| Crystal | Symmetry | System | Method | Remark | Result |
|---|---|---|---|---|---|
| P in place of one Si atom 4.5 Å below the Si-terminated hexagonal MoSi2(10-11) surface | - | - | rev-vdW-DF2 | this method missed its lab check on pure metals | substitution energy (P taken from gaseous PH3 minus 3/2 H2, Si returned to solid Si) -0.08 eV |
| wurtzite GaN with Dy on 8.33% of the cation sites | - | stress-free, one quasi-random Ga44Dy4N48 cell, single domain | HSE06 | the same calculation in r2SCAN+rVV10 missed its lab check | piezoelectric constant d33 4.5 pm/V; piezoelectric constant d31 -2.1 pm/V; piezoelectric constant d15 -3.3 pm/V; piezoelectric constant d33,f of a clamped film (along c) 3.13 pm/V |
| hexagonal La2O3 | P-3m1 | Al on La's site, net spin 0 μB at charge 0 and 1 μB at charge -1 | r²SCAN | - | mass-weighted displacement ΔQ between the charge states (0/-1) 2.69 amu^½ Å; largest displacement of an atom between the charge states (0/-1) 0.14 Å |
| second transition state in the aqueous cleavage of the Si-O bond of Si(OH)3-OH by HF | - | 1 further explicit water, etchant at 1 mol/L, associative path; at this point: Si-O breaks | ωB97M-V/SMD//B3LYP-D4 | - | Si-O Wiberg bond order (bond to the leaving group) 0.23; intrinsic atomic orbital charge on the central Si 1.96 e; intrinsic atomic orbital charge on the leaving O -0.74 e |
| gas-phase dissociation Ta(NtBu)(OH)3 → Ta(NtBu)(OH)2 + OH | - | - | B2GP-PLYP-D3(BJ)//ωB97X-D3(BJ) | not checked against measurements | bond dissociation energy at 0 K 5.46 eV |
| Hf(NEtMe)4 adsorbed on TiN(111), with a full layer of NH in the places of the next N | - | adsorbed as the whole molecule, 0.68 per square nanometre | vdW-DF2 | not checked against measurements; an idealized termination | adsorption energy (negative if bound) -0.87 eV |
| solution-phase reaction HF + Si(GeH3)4 → SiF(GeH3)3 + GeH4 (solvent: water) | - | 1 M undissociated species in pure water, implicit solvent only | r2SCAN-D4/SMD//B3LYP-D4 | checked against only a few measurements; the continuum hydrates HF too weakly | Gibbs energy of reaction at 25 °C -69.0 kJ/mol |
| orthorhombic Pca2_1 ZrO2 with La and Ge on 12.5% and 6.25% of the cation sites and compensating V_O on 3.12% of the O sites | - | zero stress, single Zr26La4Ge2O62 SQS, single domain, axis 1 ∥ long axis, axis 3 ∥ P (fluorite reference) | r²SCAN | not checked against measurements; the polar phase is strongly distorted; a more distorted form of the stress-free polar phase is lower | elastic constant C44 57 GPa; elastic constant C55 47 GPa; elastic constant C66 73 GPa |
| Mo(NH)I(ad) → Mo(NH)(ad) + I(ad) on β-Mo2N(001) (Mo/N-terminated) | - | - | RPBE//rev-vdW-DF2 | this method puts whole depositions too far uphill; the program warned about an electronic state | reaction energy (each species adsorbed separately) 0.46 eV |
| ABC-type thermal ALD process for TaSi2 on Si-terminated TaSi2(10-12) (A = Ta(N(CH3)2)5, B = SiH4, C = H2) | - | doses: 10 Pa for 2 s then 100 Pa for 10 s then 100 Pa for 10 s, with 5 s purges | a mean-field microkinetic model on RPBE//rev-vdW-DF2 (worse than guessing on published processes) | this model missed its lab check; the model has no sink for the precursor's carbon, so any that stays limits growth; saturation is unsure, as dense layers rebuild the surface; no growth of TaSi2; that may be false, as this functional puts deposition too far uphill | net Si growth per cycle (100 °C) 0.00 atoms/nm²; net Ta growth per cycle (100 °C) 0.00 atoms/nm²; net Si growth per cycle (200 °C) 0.00 atoms/nm²; net Ta growth per cycle (200 °C) 0.00 atoms/nm²; net Si growth per cycle (300 °C) 0.00 atoms/nm²; net Ta growth per cycle (300 °C) 0.00 atoms/nm² |
| a free-standing (0001) film of 8 cation layers cut from α (corundum, R-3c) Al2O3 | - | indexed on a 4.8 × 4.8 × 13.0 Å cell, bare | r2SCAN+rVV10 | not checked against measurements | mean bond length of O bound to 3 cations (at the surface) 1.79 Å; mean Bader charge of O bound to 3 cations (at the surface) -1.65 e |
| O2* → 2 O* on O-precovered Rh(111) (9.9 O/nm²) | - | periodic surface cell of 1.01 square nanometres | harmonic transition-state theory on RPBE//rev-vdW-DF2 | the layer rearranges into a higher form than its reference, and a lower one may exist; the search may have missed a lower arrangement of the layer; any barrier to entering the layer is left out | log10 of the reaction probability per collision from the gas (300 °C, if the layer doesn't block it) -13.8 |
| wurtzite GaN | - | W substitutional on Ga (WGa), defects of charge +3 at 1 × 10²⁰ cm⁻³, no scattering by free electrons or holes | HSE06 (partly with r2SCAN force constants) + T-matrix and Boltzmann transport | the same calculation in r2SCAN missed its lab check on dopants that give free carriers; from a small supercell, whose images affect the defect strongly | mean phonon-defect scattering rate from the mass change alone (1 THz) 0.13 ns⁻¹; mean phonon-defect scattering rate from the mass change alone (1.5 THz) 0.82 ns⁻¹; mean phonon-defect scattering rate from the mass change alone (2 THz) 3.6 ns⁻¹; mean phonon-defect scattering rate from the mass change alone (3 THz) 66 ns⁻¹; mean phonon-defect scattering rate from the mass change alone (4 THz) 90 ns⁻¹; mean phonon-defect scattering rate from the mass change alone (6 THz) 33 ns⁻¹ |
| pair of neutral V and Ge atoms in vacuum | - | lowest-lying state found, measured from the free-atom dissociation limit | scalar-relativistic PBE0 | not checked against measurements | interaction energy (2 Å apart) -0.822 eV; interaction energy (2.2 Å apart) -1.552 eV |
| gaseous WF3(NH2) | - | name: amidotrifluorotungsten | B2GP-PLYP-D3(BJ)//ωB97X-D3(BJ) | not checked against measurements; spin-contaminated | vertical ionization energy 9.12 eV |
| β-Si3N4 (0001) surface with NH2 and NH densities of 6.0 and 6.0 nm⁻², respectively | - | reaction N-InMe2* + NH3 → N-InMe(NH2)* + CH4 (co-reactant's ligand exchange; following N-H* + InMe3 → N-InMe2* + CH4; the grafted In is bonded to one N and two NH2 of the surface), 1.50 nm² simulation cell | transition-state theory on HSE06-D3(BJ)//r2SCAN+rVV10 | r2SCAN+rVV10 missed its lab check on barriers | log10 of the rate constant of crossing the barrier in s⁻¹ (from the adsorbed state, 300 °C) 1.3; log10 of the rate constant of crossing the barrier in s⁻¹ (from the adsorbed state, 400 °C) 2.9 |
| monoclinic HfO2 | P2_1/c, no. 14 | H-Mg pair (H_i–Mg_Hf), energetically preferred configuration in each charge state | r²SCAN | not checked against measurements | relaxation volume (charge -1, Fermi level at the valence band top) 1.9 Å³; relaxation volume (charge -1, Fermi level at the conduction band bottom) 1.0 Å³; slope of the formation energy with tensile biaxial strain in the (001) plane (charge -1, Fermi level at the valence band top) -26 meV/%; slope of the formation energy with tensile strain under uniaxial stress along [100] (charge -1, Fermi level at the valence band top) -67 meV/% |
| bare tetragonal SrTiO3(001), SrO-ended | - | etch step Br2(g) → Br (on 1 O and 2 Sr) + Br (on 2 Sr) (Br2 breaking its Br-Br bond), 1.21 nm² cell | r2SCAN+rVV10 | not checked against measurements | activation barrier (from the start of the path) 0.00 eV; transition-state energy (relative to the separated reactants) -1.79 eV; reverse barrier 0.10 eV; overall barrier (largest rise from any state to a later one) 0.00 eV |
| V_O defect in amorphous InGaZnO4 | - | 168-atom cell, configuration 8 | r²SCAN | a learned potential made the glass; not checked against measurements | mean energy over all O sites, relative to the most stable form found (charge +2, each only locally relaxed) 1.68 eV; standard deviation of the energy over all O sites (charge +2, each only locally relaxed) 0.68 eV |
| monoclinic ZrO2 | P2_1/c, no. 14 | H-F pair (H_i–F_i), energetically preferred configuration in each charge state | HSE06 | the supercell may bias an open shell's anisotropy; not checked against measurements | lowest principal value of the elastic dipole (positive if it expands the crystal) (charge +1, Fermi level at the valence band top) -1.1 eV; middle principal value of the elastic dipole (positive if it expands the crystal) (charge +1, Fermi level at the valence band top) 3.0 eV; highest principal value of the elastic dipole (positive if it expands the crystal) (charge +1, Fermi level at the valence band top) 9.0 eV |
| tetragonal (P42/nmc) HfO2 with Y on 6.25% of the cation sites, Ti on 3.12% of the cation sites and compensating vacancies on 1.56% of the O sites | - | stress-free, one quasi-random Hf29Y2TiO63 cell | HSE06 on r2SCAN+rVV10 geometries | the same calculation in r2SCAN+rVV10 missed its lab check | energy relative to the polar Pca21 phase 24.0 meV per formula unit |
| H solute occupying an interstitial site at a Σ75 (3 -4 0)/(2 -11 10) asymmetric boundary in bcc Mo, θ = 52.2° | - | 210 sites prescreened with a machine-learned potential, this one at rank 1 from the most stable, 0.67 solute atoms per square nanometre | r²SCAN | not checked against measurements | segregation energy from its most stable site in bulk Mo (negative if bound) -0.93 eV |
| gas-phase reaction (CH3)3CNH2 → CH3C(CH2)CH3 + NH3 | - | - | CCSD(T)//PBE0-D3(BJ) | not checked against measurements | reaction enthalpy at 298 K 59.6 kJ/mol |
| amorphous SiO2 with 4.1 OH per 100 Å² of surface | - | reaction C4H11O3Si* + H* → Si(nBu)(OH)3 at a full inhibitor layer of butyltrihydroxysilane (bound by Si(nBu)(OH)3 + H* → SiC4H11O2* + H2O; 2.8 per nm²), 1.45 nm² periodic slab model | HSE06-D3(BJ)//r2SCAN+rVV10 | r2SCAN+rVV10 missed its lab check on layers' densities and losses; a higher saddle may lie on the way; one patch of a glass that a learned potential made; the saddle covers only part of the step; the slab has a lower form | activation barrier 1.88 eV |
| the (20-21)[1-210] symmetric tilt grain boundary in hcp Ru | - | - | PBEsol + Landauer transport | the same calculation in r2SCAN missed its lab check | specific resistance 0.472 fΩ m²; mean electron reflection probability 41.4 %; Landauer conductance per area 0.8764 ×10¹⁵ S/m² |
| splitting of surface-bound SiClN(CH3)2 into surface-bound SiN(CH3)2 and one chlorine adatom on the silicon/titanium-terminated (131) face of C54 TiSi2 (a-axis shortest, c-axis longest) | - | - | harmonic transition-state theory on rev-vdW-DF2 | this method missed its lab check on barriers; no saddle, as the path falls straight to the products; a reactant or product has no intact minimum | log10 of the backward rate constant in s⁻¹ (300 °C, per site at unit coverages) 7.8 |
| rhombohedrally stacked 3L-InSe in the AbbA BccB CaaC configuration | - | site order: bottom to top, uppercase = anion | r2SCAN+rVV10 | not checked against measurements | share of the conduction band minimum on layer 2 from the bottom 40 %; share of the conduction band minimum on layer 3 from the bottom 32 % |
| amorphous In-Ga-Zn oxide (In:Ga:Zn = 4:2:3) | - | Ga atom (bonded to 4 O at 1.80 to 1.89 Å) (the lower in coupling of 2 such), defect-free, quenched sample 2 | HSE06 on r2SCAN geometries | such values missed their lab check; a learned potential made the glass | quadrupole coupling C_Q of ⁷¹Ga 16.1 MHz |
| Ga_Si defect 0.3 Å beneath the Ni/Si-terminated (111) surface of NiSi | - | b < a < c setting | RPBE on rescaled rev-vdW-DF2 geometries | the same calculation in rev-vdW-DF2 missed its lab check on pure metals | substitution energy (Ga taken from gaseous GaH3 minus 3/2 H2, Si returned to solid Si) -1.34 eV; segregation energy (from the like site 4.9 Å deep, negative if this site is favored) -0.44 eV |
| Cl⁻ + WHCl2⁺ ion-pair channel of gas-phase WHCl3 under electron impact | - | - | ωB97M-V//ωB97X-D3(BJ) | not checked against measurements | thermochemical threshold energy at 0 K 8.86 eV |
| amorphous In-Zn mixed oxide with a molar In-to-Zn ratio of 1:5 | - | O atom (bonded to 1 In and 3 Zn; 3.12 Å from the defect) at interstitial H (charge -1; as H on metal; nearest metals Zn at 1.6 Å, In at 2.1 Å, Zn at 2.6 Å, Zn at 3.2 Å and Zn at 3.2 Å) | HSE06 on r2SCAN geometries | such values missed their lab check; a learned potential made the glass; usually not the lowest form at this charge | quadrupole coupling C_Q of ¹⁷O -1.52 MHz |
| single F-for-O substitution in an amorphous oxide with cation composition In:Ga:Zn = 2:2:1 | - | O site, d(O–Ga) = 1.88, 1.93 Å and d(O–In) = 2.13 Å in the pristine structure, EF = E_CBM, chemical potentials from ½F2 and ½O2 | r²SCAN | a learned potential made the glass; not checked against measurements; one site in one model | formation energy (charge +1) -0.70 eV |